Computed values

At the HSEsol level, BiCu<sub>3</sub>Se<sub>2</sub>O<sub>8</sub>Cl francisite shows a calculated occupied-unoccupied gap of 2.985 eV and a highest spin moment of any atom of 0.729 μB.

According to PET-OMAD-S (machine-learned potential), SnCdSb<sub>2</sub> [No. 160] has an E<sub>form</sub> of 0.04 eV per atom.

At the DFT-r2SCAN level, the (0001) surface of Ti3Pb [P63/mmc] (7.1 Å film) shows an average nearest-neighbour interatomic distance of 2.887 Å, a film thickness (nucleus to nucleus) of 5.487 Å and a shortest interatomic distance of 2.858 Å.

At the DFT-PBE level, a neutral Ru-on-La antisite in LaRu3C2 [P6/mmm] (36-atom cell, from the pure elements) shows a formation energy of 2.64 eV.

According to DFT-PBE, a neutral Cu interstitial defect in GeSi<sub>5</sub> [No. 164] (48-atom cell, Ge-rich growth conditions) has a formation energy of 1.57 eV.

At the rev-vdW-DF2 level, TaMoS<sub>4</sub> [No. 187] shows an average DOS within approximately ±0.4 eV of the Fermi level of 0.335 states/eV per atom.

At the DFT-r2SCAN level, GeO2 [P6422] (remark: doubtful: it includes the strain energy of another functional's geometry) shows an E<sub>form</sub> of -1.66 eV per atom. When GeO2 (phase not stated) is measured, the formation enthalpy is -538 kJ/mol (298 K).

At the DFT-PBEsol level, HfV2TiO8 [Pmmm] shows a total magnetic moment per atom of 0.17 μ_B/atom.